Simulation summary

KTaAs₂ (I4̄2d) / HSE / a: 7.121 Å / cell parameter along the c axis: 10.77 Å / calculated density: 4.499 g/cm^3 / average nearest-neighbor distance: 2.682 Å / minimum first-shell distance around K: 3.404 Å / longest K–neighbour distance in the first coordination sphere: 3.404 Å